{"compound": "wurtzite AlN", "space_group": "P6_3mc", "system": "scandium replacing aluminum complexed with calcium replacing aluminum, charge +1, spin 1, about Cs symmetry, nucleus: N with 3 Al at 1.90 to 1.94 Å and 1 Ca at 2.22 Å, with the most spin, mean of 2 alike", "method": "r²SCAN on HSE06 geometries", "quadrupole coupling eQVzz/h of ¹⁴N [MHz]": 4.67, "net spin on the atom (in its Voronoi cell) [electrons]": 0.694}